Nb8Pd [I4/mmm], neutral vacancy on the niobium sublattice (8-fold site), 27-atom cell; r2SCAN meta-GGA; average outward relaxation of the first-neighbor shell around the defect -0.054 angstrom; max. displacement of host atoms 0.106 angstrom
TaTiRu6 [Pmm2]; HSE06 hybrid DFT (remark: doubtful: it includes the strain energy of another functional's geometry); formation energy per atom -0.24 eV atom⁻¹
Sn3Si3N8 [Pm]; PBEsol+D3 (remark: doubtful: it includes the strain energy of another functional's geometry); mixing enthalpy with respect to P63/m Si3N4 and P63/m Sn3N4 109.7 meV per atom
Hf2NiAl3 [P63/mmc], molybdenum on the hafnium site, 1 in 12; optB86b-vdW; near-Fermi-level density of states (DOS, window half-width ≈ 0.4 eV) 0.784 states/eV per atom